Calculated properties

Formula	Symmetry	Theory	Result
trigonal YMnPaO6	P312, #149	r2SCAN+U	shortest Mn–O bond length 1.93 Å; shortest Pa–O bond length 2.20 Å; shortest Y–O bond length 2.22 Å
rhombohedral Na2TlRhCl6	R3, #146	r2SCAN+rVV10	shortest Rh–Cl bond length 2.35 Å; shortest Na–Cl bond length 2.72 Å; shortest Tl–Cl bond length 2.98 Å
orthorhombic ScMgAl2	Cmcm, #63	DFT-r2SCAN	shortest Mg–Al bond length 2.90 Å; shortest Sc–Al bond length 2.93 Å
hexagonal LaPd3Bi3	P63/m, #176	r2SCAN+rVV10	shortest Pd–Bi bond length 2.73 Å; shortest La–Pd bond length 3.21 Å
tetragonal SrMg6Cu2	P4/mmm, #123	DFT-r2SCAN	smallest copper–copper separation d_min 2.45 Å; shortest Mg–Cu bond length 2.73 Å; smallest magnesium–magnesium separation d_min 3.13 Å; shortest Sr–Cu bond length 3.37 Å
rhombohedral Ba2PdAu6Si	R-3m, #166	DFT-r2SCAN	shortest Au–Si bond length 2.43 Å; shortest Pd–Au bond length 2.66 Å; shortest Ba–Au bond length 3.52 Å
monoclinic Tl2Pb3ZrSe6	C2/m, #12	r2SCAN+rVV10	shortest Zr–Se bond length 2.73 Å; shortest Pb–Se bond length 2.92 Å; shortest Tl–Se bond length 3.13 Å
triclinic C15H13Cl3LuN3O	P-1, #2	r2SCAN+rVV10	shortest H–O bond length 0.98 Å; shortest H–C bond length 1.08 Å; shortest N–C bond length 1.34 Å; shortest H–Cl bond length 2.15 Å; shortest Lu–O bond length 2.29 Å; shortest Lu–Cl bond length 2.53 Å